DFT results

Crystal & Space group & Functional & Result \\
\hline
Ca2CeThAs4 & P2/m, monoclinic & r2SCAN+rVV10 & bulk over shear modulus 1.62; longitudinal sound speed 4.56 km/s; transverse sound speed 2.66 km/s; mean sound speed 2.95 km/s; Debye temperature 293 K; minimum lattice thermal conductivity 0.61 W/(m K) \\
TiRh3 & P6_3/mmc, hexagonal & r2SCAN & mean Bader basin volume (Ti) 8.9 Å³; mean Bader basin volume (Rh) 15.7 Å³ \\
Cu2MgSnTe4 & Pmn2_1, orthorhombic & r2SCAN+rVV10 & field gradient Vzz (Cu) -1.43 ×10²¹ V/m²; field gradient's asymmetry (Cu) 0.57; quadrupole coupling size (Cu) 7.62 MHz; highest NQR line (Cu) 4.01 MHz; field gradient Vzz (Mg) -0.135 ×10²¹ V/m²; field gradient's asymmetry (Mg) 0.61 \\
DyMnGe & Pnma, orthorhombic & r2SCAN & unscreened plasma energy of free electrons 1.91 eV; least unscreened plasma energy over polarisations 1.80 eV; lowest plasmon 15.68 eV; sunlight absorbed by an opaque piece 52 %; daylight through a 10 nm film 28 %; width of hyperbolic range 0.00 eV \\
IrPdAl2 & P4/mmm, tetragonal & r2SCAN & resistivity times mean free path along worst axis 15.8 ×10⁻¹⁶ Ω m² \\
InRhF6 & R-3, rhombohedral & r2SCAN & calculated least direct gap 2.20 eV \\
Ti4Zn3Al & Pmmm, orthorhombic & r2SCAN & volume 16 Å³/atom \\
Pd3AuSn6 & R-3m, rhombohedral & r2SCAN & elastic constant (C11) 124 GPa; elastic constant (C12) 80.0 GPa; elastic constant (C13) 67.5 GPa; elastic constant (C33) 152 GPa; elastic constant (C44) 26.2 GPa; elastic constant (C14) 1.5 GPa \\